Computed values

Crystal  Symmetry  Functional  Formation energy [eV/atom]
DyAl2Si2  P-3m1  DFT-r2SCAN  -0.42
Pb2ZrTiO6  I4mm  DFT-r2SCAN  -2.61
MgBeS2  I-42d  DFT-HSE06  -1.33
CrMn2I4Br2  C2/m, No. 12  DFT-r2SCAN  -0.88
defect chalcopyrite cadmium thiogallate  I-4, No. 82  DFT-r2SCAN  -0.84
Sc2MgHf  Pmm2  DFT-r2SCAN  0.10
HfLiS2  R3m, No. 160  r2SCAN+rVV10  -1.67
ZrCu2Se2S  C2/m, No. 12  DFT-r2SCAN  -0.95